Calculated properties

| compound | space group | method | volume [Å³ per atom] |
|---|---|---|---|
| intermetallic TaCo2Al3 | P4/mmm, no. 123 | LDA | 12.6 |